Computed values

| formula | space group | case | functional | remark | result |
|---|---|---|---|---|---|
| zinc-blende GaAs | F-43m, cubic | B substituting for Ga paired with a Ga-on-As antisite defect, charge +1, spin 1/2, about Cs symmetry, nucleus: Ga with 1 B at 2.09 Å and 2 Ga at 2.57 Å, part of the defect and with the most spin | DD-PBE0 on HSE06 geometries | probably depends on the cell's size; the isotropic part lacks core polarization | A_iso(⁶⁹Ga) -53.8 MHz; ⁶⁹Ga anisotropic hyperfine parameter b (A∥ = a + 2b) 67.4 MHz |
| the gas-phase dissociative ionization e⁻ + Si(NMe2)(OMe)3 → Si(OMe)3 + NMe2⁺ (rearranged) + 2 e⁻ | - | - | B2GP-PLYP-D3(BJ)//ωB97X-D3(BJ) | not checked against measurements | reaction threshold energy from thermochemistry at 0 K 10.09 eV |
| amorphous InGaZnO_x (In/Ga/Zn molar ratio 1/3/2) | - | O atom (bonded to 1 In and 3 Zn; 3.33 Å from the defect) at interstitial H (charge +1; as a hydroxyl; nearest metals Ga at 2.4 Å, Zn at 2.6 Å, In at 3.0 Å, Ga at 3.1 Å and Zn at 3.3 Å) | r2SCAN meta-GGA | not checked against measurements; a learned potential made the glass; without the cell's charged background, about 0.2 eV higher per unit of positive charge; with the core hole its sign may differ | ΔEB(O 1s, initial state) with respect to the pristine-film O average 0.00 eV; initial-state O 1s core-level binding energy shift relative to the same atom in the defect-free structure 0.08 eV |
| near-interface Ge dangling bond (back-bonds to 2 Ge, 1 O) with its Ge replaced by Sb, HfO2 on Ge(001) | - | depth 0.3 Å in the Ge, lower (001) face against HfO2, interface 2 | HSE06 hybrid DFT | one site in one model; one charge is only metastable; includes a wider rearrangement of the stack; this method missed its lab check | -1/-2 trap level above the germanium valence band edge 0.98 eV |